Computed values

When potassium hopping between interstitial positions in cubic BN in F-43m, #216 (path: the lowest for long-range travel, charge +1) is calculated with r2SCAN meta-GGA (remark: a rival form or path lies close; not checked against measurements), the minimum eigenvalue of ΔPij = Pij(saddle) − ⟨Pij(ground state)⟩, averaged over orientations, P being the elastic dipole tensor (positive for expansion) is -15.9 eV, the second-largest eigenvalue of the migration dipole tensor P_sad − ⟨Pgs⟩, ground state averaged over its orientations, positive sign for dilation is -14.0 eV and the largest eigenvalue of ΔPij = Pij(saddle) − ⟨Pij(ground state)⟩ averaged over orientations (positive for lattice expansion) is 46.1 eV.

We ran r2SCAN meta-GGA on (0001) cleavage through a layer of substitutional Cr on Ru sites in hexagonal Ru in P6_3/mmc, #194 (3.95 Cr per nm² or 1 per 4 primitive cells of the plane, neutral cell, cut between atomic planes 2.13 Å apart, with Cr on the relaxed surface after cleaving) (remark: r2SCAN probably overstates the clean faces' magnetism) and found that its Bader charge on Cr is 0.77 e, its shortest chromium-ruthenium distance is 2.631 Å, its vertical position of Cr with respect to the outermost host atom (positive outward) is 0.07 Å and its magnetic moment on the Cr atom is 2.86 Bohr magnetons.

When a Ga_As-Te_As pair in ZB GaAs (charge 0, spin 1/2, about Cs symmetry, nucleus: Te with 4 Ga at 2.67 to 2.77 Å, part of the defect, 3.94 Å from the atom with the most spin) is calculated with HSE06 hybrid DFT, the spin-up minus spin-down electron count in the atom's Voronoi cell is 0.044 electrons, the atomic s spin population ρs (PAW sphere) is 0.003 electrons, the PAW-sphere p spin population of the atom is 0.033 electrons and the atomic d spin population ρd (PAW sphere) is 0.001 electrons.

When indium diffusing by the vacancy mechanism in hexagonal WC in P-6m2, #187 (on C's site, paired with a vacancy of C) is calculated with r2SCAN meta-GGA (remark: not checked against measurements; an upper bound; activation energies built on it missed their lab check), the Em in the (001) plane is 3.40 eV, the upper limit on the migration energy for diffusion in all three dimensions is 5.12 eV and the highest saddle-point energy for solute jumps, relative to the most stable solute–vacancy pair is 2.31 eV.